Crystal  Space group  Functional  Theoretical lowest direct band-gap energy E_dir [eV]
K2S  Fm-3m, cubic  GW (G0W0 from PBE)  4.395